First-principles data

A C atom (bonded to 2 H and 2 C; one of 2 alike) of intact adsorbed trimethyl(pyrrolidino)silane on bare Cu(111) (coverage 0.67 per nm²) was studied in r²SCAN ΔSCF on r²SCAN+rVV10 geometries (remark: not checked against measurements), where its core-level C 1s binding-energy shift (relative to C bonded to 2 H and 2 C in gaseous SiMe3(NC4H8), after adding the adsorbate-free surface's work function) equals -0.83 eV, its initial-state part of the C 1s shift (relative to C bonded to 2 H and 2 C in gaseous SiMe3(NC4H8), after adding the adsorbate-free surface's work function) equals 1.22 eV and its final-state (screening) part of the C 1s shift (relative to C bonded to 2 H and 2 C in gaseous SiMe3(NC4H8), after adding the adsorbate-free surface's work function) equals -2.05 eV.